First-principles data

| Formula | Space group | System | Method | Remark | Result |
|---|---|---|---|---|---|
| P21/c monoclinic phase of ZrO₂ with Ti dopants occupying 6.25% of cation sites | - | in-plane lattice fixed to the polar phase's (111) plane at 0% biaxial strain, most stable orientation of this phase, one Zr₃₀Ti₂O₆₄ special quasirandom structure | HSE06 on r2SCAN+rVV10 geometries | not checked against measurements; the monoclinic phase is strongly distorted | energy relative to the polar orthorhombic Pca2_1 film -2.6 meV per formula unit |
| 4H-SiC | - | C-on-Si antisite defect paired with O at an interstitial site, 4H structure, charge state 0, at the silicon site coordinated by 4 C at 1.88 to 1.89 Å and the carbon site coordinated by 4 Si at 1.88 to 1.90 Å | DFT (r2SCAN) | - | Bader partial charge q on one carbon atom lying 0.8 Å from the defect center -0.75 e; Bader partial charge q on one carbon atom lying 1.2 Å from the defect center 0.08 e; Bader partial charge q on one carbon atom lying 2.0 Å from the defect center -2.00 e; Bader partial charge q on one silicon atom lying 2.3 Å from the defect center 2.78 e; Bader partial charge q on one carbon atom lying 2.3 Å from the defect center -2.02 e; Bader partial charge q on one silicon atom lying 2.5 Å from the defect center 2.85 e |
| the reaction MoO2(NH3)* → MoO2* + NH3* on Mo/N-terminated β-Mo2N(001) | - | - | optB88-vdW//rev-vdW-DF2 | the same calculation in rev-vdW-DF2 missed its lab check | forward barrier Ea,fwd, referenced to the adsorbed reactant 0.64 eV |
| elementary step CH₂C* + O* → CHC* + OH* on Ru(101̄1) | - | - | rev-vdW-DF2 | not checked against measurements | ΔEr (each adsorbed species calculated separately) 0.28 eV |
| IrBi₂ | P2₁/c | relaxed using the r2SCAN functional, b the shortest axis and c the longest | r2SCAN with spin–orbit coupling | without dispersion, so weakly bound layers or chains may lie too far apart; its Fermi surface is small, so slight doping could change this greatly | product of bulk resistivity and electron mean free path ρ0λ (constant λ, conductivity averaged over directions) 896 ×10⁻¹⁶ Ω m² |
| α-cristobalite SiO₂(101) surface with 4.9 single silanol groups per nm² | - | F atom (in FXe; bonded to Xe) of reacted XeF2 (split into FHOXe (with OH from the slab, with no bond to the surface) and F (on Si)), coverage 0.61 × 10¹⁴ cm⁻² | r2SCAN ΔSCF on r2SCAN+rVV10 geometries | its lab check passed, but had no case like this; other products may be lower | fluorine 1s ionisation energy referred to the adsorbate-free surface's vacuum level after calibration against a single measured line 689.62 eV |
| the aqueous cleavage of the Si-N bond of Si(OH)3-N(SiH3)2 (a cluster model of silicon nitride) by HF with H3PO4 | - | 3 further explicit waters, etchant at 1 mol/L, its parts already together, associative path | ωB97M-V/SMD//B3LYP-D4 | this method missed its lab check; ωB97M-V's Si-N barriers are far below those from measured etch rates | gas-phase electronic term ΔE‡_gas of the Gibbs energy of activation at 25 °C -74.9 kJ/mol; solvation part of ΔG_act (continuum model, T = 25 °C) 54.6 kJ/mol; ZPE contribution to ΔG‡ at 25 °C 16.0 kJ/mol; thermal contribution to the activation enthalpy (excluding zero-point energy) at 25 °C -5.2 kJ/mol; activation entropy term −TΔS‡ at 25 °C 67.6 kJ/mol |
| amorphous-phase InGaZnO₄ | - | O atom (neighbours Ga at 1.93 Å (which has 5 O), In at 2.16 Å (6 O), In at 2.20 Å (6 O)), quenched sample no. 4, free of defects, convolved with a 1 eV broadening function, energies calibrated on the observed peak of ZnO | LAK with a full core hole on r2SCAN geometries | such values missed their lab check; a learned potential made the glass | O K-edge absorption onset at a cross section of 0.25 Mb 531.53 eV; O K-edge absorption centroid position in the 528–548 eV window 538.42 eV; photon energy of the 1st of 3 absorption maxima at the oxygen K edge 533.0 eV; energy position of oxygen K-edge XANES peak 2 of 3 537.0 eV; energy of the 3rd of 3 absorption maxima at the oxygen K edge 539.5 eV |
| two-atom system of uncharged Ne and Ir in free space | - | lowest electronic state found, classical scattering, repulsive part of the potential, Ne projectile on a stationary Ir target, lab-frame energy | scalar-relativistic r2SCAN | not checked against measurements | nuclear stopping cross-section εn at an incident energy of 110 eV 64.1 eV Å²; nuclear stopping cross-section εn at an incident energy of 331 eV 117 eV Å²; nuclear stopping cross-section εn at an incident energy of 1105 eV 203 eV Å²; nuclear stopping cross-section εn at an incident energy of 3315 eV 304 eV Å² |
| amorphous TiO2 with 4.1 OH per nm² | - | reaction O-H* + MoO2Cl2 → O-MoO2Cl* + HCl at a full inhibitor layer of butanethiol (bound by BuSH + OH* → C4H9S* + H2O; 2.7 per nm²), less one molecule per cell,, 1.46 nm² cell | r2SCAN+rVV10 | one patch of a glass that a learned potential made | QTAIM charge of the reacting O atom at the transition state -1.12 e; QTAIM charge of the reacting H atom at the transition state 0.48 e; QTAIM charge of the reacting Mo atom at the transition state 2.59 e; QTAIM charge of the reacting Cl atom at the transition state -0.47 e |
| amorphous Al₂O₃ layer on a bixbyite-structured In₂O₃(001) substrate | - | O vacancy (charge +2; 1.2 Å into the amorphous Al2O3 from the interface; nearest its centre are O at 1.6 Å, Al at 2.1 Å and In at 2.5 Å) in a stack | PBEsol on HSE06 geometries | atoms' shifts narrowly missed their lab check; one small model of the interface | defect-induced initial-state ΔEB(O 1s) for one atom at a distance of 1.6 Å from the defect center 0.91 eV; defect-induced initial-state ΔEB(Al 2p) for one atom at a distance of 2.1 Å from the defect center 0.99 eV; defect-induced initial-state ΔEB(In 3d) for one atom at a distance of 2.5 Å from the defect center 0.94 eV; defect-induced initial-state ΔEB(O 1s) for one atom at a distance of 2.5 Å from the defect center 0.75 eV; defect-induced initial-state ΔEB(Al 2p) for one atom at a distance of 2.7 Å from the defect center 0.74 eV; defect-induced O 1s XPS binding energy shift in the initial-state approximation, averaged over 2 atoms located 2.9 Å from the center of the defect 1.07 eV |
| amorphous indium gallium zinc oxide with an atomic ratio of In:Ga:Zn = 3:1:2 | - | In atom (bonded to 5 O; 2.77 Å from the defect) at interstitial H (charge +1; as a hydroxyl; nearest metals Zn at 2.5 Å, In at 2.5 Å, Zn at 2.7 Å, In at 2.8 Å and Ga at 3.5 Å) | DFT (r2SCAN) | such values missed their lab check, which had only other elements; a learned potential made the glass; includes a lasting rearrangement of the glass | C_Q(¹¹⁵In) -390 MHz; quadrupolar asymmetry parameter ηQ 0.58 |